CoZnAl2 [Cmcm]
functional: r²SCAN
polycrystalline longitudinal sound velocity: 6.140 km s⁻¹
S-wave velocity of the polycrystalline material: 3.486 km s⁻¹
Θ_D (elastic): 484.1 K

ordered Mg0.4Hg0.2Zn0.4Te [I-4m2]
functional: r2SCAN+D4
remark: doubtful: it includes the strain energy of another functional's geometry
E_f: -0.66 eV per atom

LaCoGe [I4_1md]
functional: r²SCAN
second-order elastic constant C33: 141.7 GPa
second-order elastic constant C44: 24.98 GPa
Poisson's ratio (Hill): 0.357
polycrystalline longitudinal sound velocity: 4.388 km s⁻¹
S-wave velocity of the polycrystalline material: 2.071 km s⁻¹
Θ_D (elastic): 252.0 K

TaPt3 [Fm-3m]
functional: EAM (force field)
shear modulus (VRH average): 27.42 GPa
E_Hill: 78.60 GPa
second-order elastic constant C11: 202.5 GPa
second-order elastic constant C12: 194.0 GPa
second-order elastic constant C44: 72.27 GPa
Poisson's ratio (Hill): 0.433